Computed values

Within PBEsol+D3(BJ), ordered In0.8Ga0.2Sb0.4As0.6 (Cm, monoclinic) is found to have a heat of formation of -0.10 eV/atom.
Within MACE-MPA-0 (machine-learned potential), CoIrCl6 (C2, monoclinic) (remark: doubtful: it includes the strain energy of another functional's geometry) is found to have a heat of formation of -0.64 eV/atom.